Calculations on triclinic CsCdFe₂Cl₈ (P-1, No. 2) with r2SCAN+U+rVV10 yield a formation energy of -1.36 eV per atom.